Calculated properties

## Hf (hafnium) (P6<sub>3</sub>/mmc, No. 194), H–vacancy complex, H at a site neighboring 3 Hf
r2SCAN results
binding energy of interstitial hydrogen to the vacancy excluding ZPE (positive for attraction): 0.46 eV
interstitial H–vacancy binding energy including zero-point energy (positive = attractive): 0.50 eV

## Mo(PhEt) adsorbed on Mo(321), PhEt: ethylbenzene
rev-vdW-DF2 results
net QTAIM charge on the adsorbate: -1.24 e
change in work function due to adsorption of one adsorbate per 1.11 nm²: -0.78 eV
wavenumber of the stiffest harmonic adsorbate mode: 3076 cm^-1

## amorphous SiO2 with 4.1 OH per nm², reaction Mo(CO)6 → Mo(CO)5* + CO at a full inhibitor layer of butanoic acid (bound by nPrCOOH + OH* → C4H7O2* + H2O; 3.4 per nm²), 1.45 nm² cell
rev-vdW-DF2//r2SCAN+rVV10 results
remark: not checked against measurements; one patch of a glass that a learned potential made; the slab has a lower form
apparent barrier (transition state vs. separated reactants): 1.18 eV
E<sub>TS</sub> − E<sub>IS</sub>, with the adsorbed state as initial state (IS): 1.64 eV
change in transition-state energy on inhibition, inhibited minus uninhibited, most favourable site on each surface: 0.66 eV
reaction energy to the adsorbed products, relative to the separated reactants: 0.76 eV
reaction energy from the separated reactants to the separated products: 1.03 eV

## a-InGaZnO<sub>4</sub> (cooling rate 270 K/ps), Ga atom (bonded to 5 O; 3.36 Å from the defect) at an O vacancy (charge +2; the missing O was bonded to 2 Ga and 1 Zn; nearest metals Ga at 2.1 Å, Ga at 2.7 Å, Zn at 2.7 Å, Ga at 3.4 Å and Zn at 3.9 Å)
HSE06 on r2SCAN geometries results
remark: such values missed their lab check; a learned potential made the glass
⁷¹Ga C_Q: 10.7 MHz

## β-Si3N4(0001) with 6.0 NH2 and 6.0 NH per nm², gain peak (mostly the N-H stretch of weakly hydrogen-bonded NH bonded to two Si) in the infrared difference spectrum (after less before, reacting groups only, field normal to the surface, 20 cm-1 line width) of the step N-H* + MoF6 → N-MoF5* + HF, 1.5 nm² cell
r2SCAN+rVV10 results
remark: not checked against measurements; the product may have lower forms
increase in infrared intensity per cell (equivalent single line of the same height): 18 km/mol

## reaction Ru(CH3NC(CH3)NCH2)(Me-amd)(CO)2* → Ru(Me-amd)(CO)2* + CH3NC(CH3)NCH2* on Ru(10-11), Me-amd: N,N'-dimethylacetamidinate
r2SCAN+rVV10//rev-vdW-DF2 results
remark: the same calculation in rev-vdW-DF2 missed its lab check
reaction barrier measured from the adsorbed reactant: 0.18 eV

## one tin atom on a free-standing graphene sheet with a single carbon vacancy
r2SCAN+rVV10 results
remark: not checked against measurements
through-plane migration barrier across the sheet from the landing site: 4.48 eV

## polar dissociation of an isolated V(O)H<sub>3</sub> molecule by electron impact to isomerized VH<sub>3</sub>⁺ and O⁻
PBE0-D3(BJ)//ωB97X-D3(BJ) results
remark: not checked against measurements
E<sub>th</sub> (thermochemical, 0 K): 11.33 eV